Computed values

Compound	Case	Theory	Remark	Nuclear quadrupole coupling constant C_Q of ¹⁷O [MHz]
a-InGaZnO4 at a low density of 4.75 g/cm³	O atom (bonded to 1 In and 2 Ga at 1.84 to 2.25 Å), pristine, quenched model 3	r2SCAN with semicore states	such values missed their lab check; a learned potential made the glass	5.25